| formula | space group | case | method | remark | result |
|---|---|---|---|---|---|
| MnW5 | Cmmm | - | HSE06 hybrid DFT | doubtful | volume 16 Å³/atom |
| TaLaN2O | P4mm | - | DFT-LDA | - | mean electron effective mass 0.18 m_e |
| C4H5N3O5 | P-1 | - | r2SCAN0 | - | calculated smallest direct gap 4.575 eV |
| AlMn3Cr2 | P4/mmm | at p = 7.5 GPa | PET-OMat-S (machine-learned potential) | - | volume 11 Å³/atom |
| CoRh2Ge | I4/mmm | at the lattice parameters of Rh2CoPb | vdW-DF2 | - | density of states within about 0.2 eV of the Fermi level 1.140 states/eV per atom; mean Fermi velocity 2.525 10⁵ m/s; spin polarisation near the Fermi level -38.44 %; largest spin moment on one atom 1.862 μB |
| lead pyrotantalate (Pb2Ta2O7) | C2/m | - | SCAN | doubtful: it includes the strain energy of another functional's geometry | formation energy -2.4 eV/atom |
| ordered Si0.5Sn0.5 | P3m1 | - | PET-OMat-S (machine-learned potential) | - | shear modulus (Hill average) 35.11 GPa; Young's modulus (Hill average) 86.01 GPa; elastic constant C11 101.8 GPa; elastic constant C12 32.98 GPa; elastic constant C13 21.62 GPa; elastic constant C33 113.0 GPa |
| AlScGa4Y2N8 | Amm2 | - | GGA-PBEsol | - | median energy of the optical transitions 5.788 eV |
| Ti3Se | Cmcm | - | GGA-PBEsol | - | formation energy -0.7 eV/atom |
| AISe (AgInSe2) | P3m1 | - | r2SCAN meta-GGA | - | mean Fermi velocity 2.776 10⁵ m/s |
| CAsF5N2OS2 | P21/c | - | rVV10 | doubtful: two programs disagree under rVV10 | hole mass (harmonic mean over directions) 8.976 m_e |
| Hf2Ge | I4/mcm | under uniaxial strain of +3% in the [110] direction | r2SCAN+D3(BJ)+SOC | doubtful | energy relative to the unstrained cell 11.51 meV/atom |
| indium(II) selenide (InSe) | - | atomically thin sheet | GGA-PBEsol | - | ionization energy 6.0 eV |
| MoTiW2S8 | Pmm2 | - | HSE06 hybrid DFT | - | density of states within about 0.4 eV of the Fermi level 0.159 states/eV per atom |
| ScLiSe2 | P3m1 | - | DFT-LDA | - | mean electron effective mass 0.81 m_e |
| Fe4Pt4Ni | I4/mmm | at 16 GPa | EAM (force field) | - | volume 12 Å³/atom |